Calculated properties

bare NiAl(110), Al atom (bonded to 3 C, and to 2 Ni and Al of the surface) of intact adsorbed AlMe3, coverage 1.08 per nm² by r2SCAN ΔSCF on r2SCAN+rVV10 geometries (remark: not checked against measurements) => core-level Al 2p3/2 binding-energy shift (relative to Al bonded to 3 C in gaseous AlMe3, after adding the adsorbate-free surface's work function) -2.17 eV, initial-state part of the Al 2p3/2 shift (relative to Al bonded to 3 C in gaseous AlMe3, after adding the adsorbate-free surface's work function) 0.63 eV, final-state (screening) part of the Al 2p3/2 shift (relative to Al bonded to 3 C in gaseous AlMe3, after adding the adsorbate-free surface's work function) -2.80 eV
the reaction MoBr4* + Si* → MoBr3* + SiBr* on Si-terminated tetragonal MoSi2(112) by harmonic transition-state theory on rev-vdW-DF2 (remark: this method missed its lab check on barriers; the surface itself rearranges; a lower path, on which other bonds change too, may exist) => log10 of the reverse rate constant in s⁻¹ at 300 °C, per site at unit coverages -8.4